At the r2SCAN level, Ti4La4K2O15 [P4/mmm] shows a density of 5.02 g/cm³ and a cohesive energy of 6.51 eV/atom. According to r²SCAN+rVV10, RhBa2 [Fm-3m] has a density of 6.08 g/cm³, an energy above competing phases of 24 meV/atom, a cohesive energy of 3.59 eV/atom and a states at Fermi level of 0.85 per eV per atom.